| compound | space group | case | functional | remark | electron effective mass m* [mₑ] |
|---|---|---|---|---|---|
| ScGaCu2O4 | P-3m1 | 1/1 superlattice | r2SCAN | - | 0.49 |
| CaCdF4 | I4_1/amd | - | WC | - | 0.52 |
| K2PdSe2 | Cmc2_1 | - | HSE06 | - | 0.61 |
| K2YBiSe4 | P2/m | - | mBEEF | - | 0.38 |
| Li2MgBr2Cl2 | Cmmm | - | WC | - | 0.32 |
| Mg2BrI3 | Pm | - | rVV10 | - | 0.25 |
| Sr4GeSI2 | P2/m | - | optB88-vdW | doubtful: the gap is so narrow that the bands may be inverted | 0.14 |
| Ga4SiGe3P4 | Cm | - | r2SCAN | doubtful | 0.28 |
| Rb2NaRhI5Br | Cm | - | LDA | - | 0.68 |
| SrPdO3 | P6_3mc | - | PBEsol | - | 1.80 |
| KB2BiO6 | R-3 | - | TASK | doubtful | 1.42 |
| Hg4Zn4Se7S | P1 | - | r2SCAN | - | 0.06 |